{"formula": "Cd₄Al₆Te₁₃", "sg": "I-43m, No. 217", "xc": "r2SCAN+rVV10", "ρ [g/cc]": 4.39, "decomposition energy (negative if stable) [meV per atom]": 178, "E_coh [eV atom⁻¹]": 3.00}
{"formula": "Ga₁₀Se₁₃", "sg": "R3, No. 146", "xc": "the study of doping limits (r2SCAN+rVV10, against HSE06's band edges)", "p-type doping limit above the VBM [eV]": 0.75}
{"formula": "KHg4Ga5Se6S6", "sg": "P1", "xc": "DFT-r2SCAN", "incompressibility [GPa]": 33}
{"formula": "NiNb₇V₇AsO₃₂", "sg": "P1, No. 1", "xc": "r2SCAN+U", "magnetic moment [μB/atom]": 0.02}
{"formula": "Tl2In2SeS3", "sg": "Fmm2", "case": "(100) surface", "xc": "r2SCAN+rVV10", "ionization potential [eV]": 4.80}
{"formula": "YAgHfSe₄", "sg": "P4₁22, No. 91", "case": "(001) surface plane", "xc": "DFT-r2SCAN", "surface energy γ [J/m^2]": 0.50}
{"formula": "Th₅Sn₃", "sg": "P6₃/mcm, No. 193", "xc": "DFT-r2SCAN", "incompressibility [GPa]": 77}
{"formula": "CsHfReN₄", "sg": "P-3, No. 147", "xc": "r2SCAN+rVV10", "average volume per atom [Å³ per atom]": 20.1}
{"formula": "Sc₃As₂S", "sg": "Immm, No. 71", "case": "(103) surface plane", "xc": "r2SCAN+rVV10", "electron work function [eV]": 3.49}
{"formula": "Bi₆ThTcO₈(NO₃)₈", "sg": "Cm, No. 8", "xc": "r2SCAN+rVV10", "average volume per atom [Å³ per atom]": 12.8}
{"formula": "LaSbS₃", "sg": "Pna2₁, No. 33", "xc": "DFT-r2SCAN", "average volume per atom [Å³ per atom]": 25.7}
{"formula": "CsCdAs", "sg": "P63/mmc", "xc": "r2SCAN+rVV10", "magnetic moment [μB/atom]": 0.00}